Calculated properties

Zr3Ti2Si3 (Cmcm) (+1% biaxial strain in the (100) plane) was studied in r2SCAN, where its longest Zr–neighbour distance in the first coordination sphere equals 3.101 angstrom.